4H-SiC, substitutional tin impurity at the carbon site, 4H polytype, hexagonal (h) C site, charge +1, 1 unpaired electron, no free-carrier scattering, 1e20 defects/cm³ / r2SCAN + T-matrix and Boltzmann transport (remark: this method missed its lab check on dopants that give free carriers; the defect's scattering is probably a little low; leaves out scattering by the defect's spin or reorientation; rough, as its electronic state depends on the k-points) / ⟨τ_ph-def⁻¹⟩ at 2 THz (IFC perturbation only): 0.82 ns⁻¹ / ⟨τ_ph-def⁻¹⟩ at 3 THz (IFC perturbation only): 4.7 ns⁻¹ / ⟨τ_ph-def⁻¹⟩ at 4 THz (IFC perturbation only): 18 ns⁻¹ / ⟨τ_ph-def⁻¹⟩ at 6 THz (IFC perturbation only): 130 ns⁻¹ / ⟨τ_ph-def⁻¹⟩ at 8 THz (IFC perturbation only): 260 ns⁻¹ / ⟨τ_ph-def⁻¹⟩ at 12 THz (IFC perturbation only): 120 ns⁻¹